| Formula | Theory | Remark | Ru–Si internuclear separation for the new bond in the first-listed product [angstrom] | Ru–Si Mayer bond order in the first product (new bond) | Hirshfeld charge of Ru in the first product [e] |
|---|---|---|---|---|---|
| homogeneous gas-phase silylation step RuOF4 + SiH2Cl2 → RuO(SiHCl2)F3 + HF | ωB97X-D3(BJ) | a species has a lower, rearranged form | 2.41 | 0.79 | 0.75 |